DFT results

Hg3IrTm4 [#123], element: Ir by PBEsol, harmonic → lowest zone-centre optic phonon wavenumber calculated with PBEsol (negative when imaginary) 17 1/cm, highest Γ-point phonon frequency without LO-TO splitting (PBEsol) 134 1/cm, lowest cell-doubling zone-boundary phonon frequency from PBEsol (imaginary frequencies given as negative) 20 1/cm, PBEsol minimum phonon frequency ω_min (negative if imaginary, otherwise set to 0) 0 1/cm, maximum phonon frequency (PBEsol) 141 1/cm, PBEsol mean phonon frequency ⟨ω⟩ 76 1/cm